Calculated properties

Calculations on Fr2HfF6 in P-3m1 with LDA+SOC (remark: doubtful: it includes the strain energy of another functional's geometry) yield a ΔEf of -3.62 eV per atom.
Calculations on TaNbCu3Al3 in P4mm with HSE yield a near-Fermi-level density of states (DOS, window half-width ≈ 0.2 eV) of 0.346 states/eV per atom, a Voigt–Reuss–Hill shear modulus of 67.44 GPa, a modulus of elasticity (Hill average) of 174.6 GPa, a C11 of 208.5 GPa, a C12 of 119.2 GPa and a C13 of 105.3 GPa.